Computed values

DFT (LDA) run on Mg6SeTe5 (R3, no. 146) finished: volume = 31.8 Å³ per atom
DFT (LDA) run on MgY2Ag (P4/mmm) finished: volume = 23.5 Å³ per atom
DFT (r2SCAN) run on Ir2La2Ni (C2/m, no. 12) finished: volume = 21.0 Å³ per atom
hybrid DFT (HSE06) run on CaVO2H (P4/mmm) (remark: not the ground state; doubtful) finished: volume = 10.1 Å³ per atom